Calculated properties

Crystal & Space group & System & Method & Remark & Result \\
\hline
FeRuPd6Ni4 & C2/m & - & HSE06 hybrid DFT & - & formation energy -0.21 eV/atom \\
As3 Hf1 Ni4 P1 Ti1 Zr1 & Pm, monoclinic & - & r2SCAN meta-GGA & - & computed band gap 0.00 eV \\
Rh-Sn compound RhSn4 & P4/nbm, tetragonal & (101) slab, film thickness 8.5 Å & HSE06 hybrid DFT & - & work function 4.44 eV \\
NaRhSe2 & R-3m & - & r2SCAN meta-GGA & - & lattice constant a 3.779 Å; lattice constant c 19.69 Å; density 5.808 g/cm³; mean distance to the nearest neighbour 2.634 Å; shortest distance between two atoms 2.521 Å \\
Nb-W-Rh compound Nb6WRh & I4/mmm, tetragonal & (100) slab, film thickness 4.6 Å & r²SCAN+SOC & - & work function 4.33 eV \\
InGa3AsSb3 & R3m & (11-20) surface, 4.3 Å film & PET-OMat-S (machine-learned potential) & - & surface energy 0.32 J/m2 \\
Nb5Fe & Cmmm & (100) surface, 4.5 Å film & r2SCAN meta-GGA & - & work function 4.29 eV \\
Fe3Si (iron silicide) & Fm-3m, cubic & Mn_Fe defect (next to 4 Fe and 4 Si), dopant: Mn, 4.17% & r2SCAN meta-GGA & - & density of states within about 0.4 eV of the Fermi level 0.741 states/eV per atom; spin polarisation near the Fermi level -41.50 %; net spin moment of the cell 53.19 μB; largest spin moment on one atom 2.907 μB \\
Se2 Te4 Zr3 & P-3m1, trigonal & Sn_Zr defect (next to 6 Te), 1 out of 12 & r²SCAN+D3(BJ) & - & substitution energy 3.36 eV \\
Rb2KTlBr4 (rubidium potassium thallium bromide) & P2/m, monoclinic & V_Rb^0 defect (site 1 of 2), 32-atom host supercell & r2SCAN meta-GGA & - & mean outward shift of the defect site's first shell of neighbours 0.254 Å; largest shift of a host atom 0.344 Å \\
Zr5TiSi4 (zirconium titanium silicide) & P4/m, tetragonal & - & SG4 & - & density of states within about 0.4 eV of the Fermi level 0.761 states/eV per atom; energy of mixing from Ti3Si2 and Zr3Si2 in the P4/mbm structure 4.256 meV/atom \\
Br1 O2 Sr1 Tl1 & P21/m, monoclinic & - & r2SCAN meta-GGA & doubtful & hole mass (harmonic mean over directions) 3.457 m_e \\
Cr-Rh compound CrRh2 & I41/amd, tetragonal & (001) slab, film thickness 16.9 Å & PBEsol+DMFT & - & computed band gap 0.00 eV \\
Ag-Cu compound AgCu4 & I4/mmm, tetragonal & (110) slab, film thickness 3.8 Å & PET-OMAD-S (machine-learned potential) & - & surface energy 1.62 J/m2 \\
CaCuPtGe2 & I-4m2 & (100) surface, 6.3 Å film & HSE12+SOC & - & work function 3.93 eV \\
In2Ga2Al3Sb7 (indium gallium aluminum antimonide) & P1, triclinic & - & HSE06 hybrid DFT & - & computed widest gap near the Fermi level 1.107 eV; computed gap between filled and empty levels 1.107 eV \\